DFT results

The recoil ejection of HF from the surface of β-Si3N4(0001) with surface densities of 6.0 nm⁻² NH2 and 6.0 nm⁻² NH, further modified by 1.3 nm⁻² of added HF (HF launched outward along the normal with 1.511 eV, all its atoms at one velocity, no covalent anchoring, F sitting 0.94 Å lower than the highest atom, cell area 1.50 nm², 0 K, one run) was studied in r2SCAN molecular dynamics (remark: may be off, as the trajectory didn't conserve energy well), where its attractive force drawing HF back to the surface after 14.8 fs equals 0.63 eV/Å, its attractive force drawing HF back to the surface after 29.8 fs equals 0.48 eV/Å, its attractive force drawing HF back to the surface after 46.3 fs equals 0.46 eV/Å, its attractive force drawing HF back to the surface after 65.78 fs equals 0.28 eV/Å, its attractive force drawing HF back to the surface after 88.13 fs equals 0.15 eV/Å and its attractive force drawing HF back to the surface after 113.03 fs equals 0.10 eV/Å.